First-principles data

- NbV3O6 in No. 146: r²SCAN+U calculated VBM–CBM gap 0.5 eV
- TmFe4Si2 in No. 58: r²SCAN+DMFT at 600 K with a fixed double counting resistivity change with the assumed scattering rate scaled by 0.1 5 %, electronic thermal conductivity κe in the paramagnetic state at 600 K from DMFT 8.9 W m-1 K-1
- IrZnIn2 in No. 136, temperature: 600, bands: hse06, carriers: holes, doping: 19: strained cells' stresses (r²SCAN) P-wave modulus (AMSET input) 187 GPa
- AlB2-type YB2, spin-orbit: if heavy: phonons alone in r²SCAN, at 300 K intrinsic (phonon-limited) resistivity ρe-ph at T = 300 K (r²SCAN plus SOC correction, if any) 14.57 micro-ohm cm, electron mean free path λ at 300 K (r2SCAN, with any SOC correction) 9.7 nm
- Ga4Bi3Sb in No. 121, (110) face: r2SCAN meta-GGA surface energy 0.4 J/m2
- HgAl2Sb2Te in No. 44: HSE06 with spin-orbit coupling HSE06 Rashba fraction of the CBM spin texture 97 %, proportion of Rashba-type spin texture at the VB edge calculated with HSE06 65 %
- MgNb2N3 in No. 162: Meep, on r²SCAN ER of the wire-grid polarizer (WGP) at 248 nm 42.5 dB, wire-grid transmittance T at λ = 248 nm 43 %
- BaS8 in No. 5: r2SCAN meta-GGA Debye velocity vD 1.81 km s⁻¹, fastest elastic wave speed in any crystal direction 3.61 km s⁻¹, slowest speed of sound in any crystal direction 1.24 km s⁻¹, polycrystalline specific acoustic impedance ρv_L 7.8 MRayl, minimum lattice thermal conductivity at 300 K (Cahill model) 0.37 W m-1 K-1
- Zn2GeSe4 in No. 121, temperature: 300: r2SCAN meta-GGA κL,c(300 K) from DFT (r2SCAN) + phonon BTE 9.58 W m-1 K-1
- InAlSb2 in Pna21: r²SCAN+rVV10 (remark: without LO-TO splitting) highest optical phonon frequency at Γ 312 cm^-1
- Se5S in No. 13, (001) face: r²SCAN+rVV10 ionization potential (IP) 5.4 eV
- CaMg3Cu20CdZn15 in No. 160, (01-15) face: r2SCAN meta-GGA surface energy 1.1 J/m2
- VW6O12 in No. 148: r2SCAN meta-GGA mass per unit volume 9.97 g cm⁻³, decomposition energy ΔEd (compound minus competing phases) 57 meV/atom, E_coh 6.60 eV atom⁻¹
- W23Si44Bi8As2 in No. 12: Meep, on r²SCAN ER of the wire-grid polarizer (WGP) at 365 nm 48.2 dB, wire-grid transmittance T at λ = 365 nm 60 %
- CaLu3AlSiO9 in No. 14: r2SCAN meta-GGA mass per unit volume 6.52 g cm⁻³
- CeSn7O16 in No. 69, temperature: 300: Boltzmann equation in r²SCAN orientation-averaged phonon thermal conductivity at 300 K from r²SCAN Boltzmann transport calculations 16.01 W m-1 K-1, κ_lat along the lowest-conductivity axis (T = 300 K, r²SCAN) 12.2 W m-1 K-1, ratio of κL in the most conductive direction to that in the least conductive at 300 K (Boltzmann transport, r²SCAN) 1.86, mean phonon Γ/ω at 300 K (r2SCAN BTE) 1.16 %
- RbCrVO3F3 in No. 143: r²SCAN+U calculated VBM–CBM gap 2.3 eV
- ScTi2B6 in P6/mmm, spin-orbit: if heavy: phonons alone in r²SCAN, at 300 K phonon-limited electrical resistivity at 300 K 6.77 micro-ohm cm, electron mean free path λ at 300 K (r2SCAN, with any SOC correction) 20.9 nm
- UMoO6 in No. 129: r2SCAN meta-GGA mass per unit volume 3.63 g cm⁻³, decomposition energy ΔEd (compound minus competing phases) 51 meV/atom, E_coh 6.15 eV atom⁻¹
- In5Pb2Te2 in No. 129: r²SCAN+rVV10 formation enthalpy -0.2 eV atom⁻¹
- CdSb2Te4 in No. 166: r²SCAN+rVV10 formation enthalpy -0.2 eV atom⁻¹
- Pa2HfSnN4 in No. 123: r2SCAN meta-GGA mass per unit volume 9.78 g cm⁻³, E_coh 6.66 eV atom⁻¹, DOS(EF) 0.285 per eV per atom
- 2H-SiC: a fit to the RPA's screening (on r²SCAN's bands) screening wavenumber 1.43 Å⁻¹
- TlTaS3 in No. 62, temperature: 600, bands: hse06, carriers: electrons, doping: 19: AMSET without the carriers' screening of phonons (r²SCAN's bands fitted to HSE06's, with spin-orbit coupling) AMSET thermopower at n = 10¹⁹ cm⁻³ and T = 600 K -464 μV K⁻¹, peak n-type thermoelectric power factor S²σ at 600 K from AMSET 6.2 μW/(cm K²), n-type PF_max at 600 K (AMSET, best axis) 18.2 μW/(cm K²), n-type power factor anisotropy at 600 K (AMSET, best-axis peak over worst-axis value at the same doping) 906.4, zT_max (n-type, 600 K, assumed κ_lat) 0.29